Calculated properties

vdW-DF2 predicts that the (11-20) surface of Sc2SiSe (R-3m) (5.7 Å film) (remark: doubtful: it includes the strain energy of another functional's geometry) has a surface energy per unit area of 1.3 J m⁻².